Calculated properties

reaction Ir(MeCp)(cod)* + O* → Ir(MeCp)* + cyclo[CH(O)CH2CH2CHCHCH2CH2CH]* on Ir(111), cod: 1,5-cyclooctadiene
functional: rev-vdW-DF2
remark: this method missed its lab check; the path may rise further; only an estimate, as no saddle converged
activation barrier from the separately adsorbed reactants: 1.87 eV